DFT results

When Si₂Se (Ama2) is calculated with DD-RSH-CAM with spin-orbit coupling, the calculated DD-RSH-CAM direct–fundamental gap difference Eg,dir − Eg is 0.00 eV. We ran PBEsol on the (21-31) surface of Zr2NiAl3 (R-3m) (no spin) and found that its surface energy σ is 2.10 J/m2.